First-principles data

Compound; Case; Theory; Electron affinity [eV]
As2Te3; two-dimensional crystal; WC; 4.08